Computed values

According to DFT (PBEsol), GaPS2Se2 in P1 has a K0 of 23 GPa.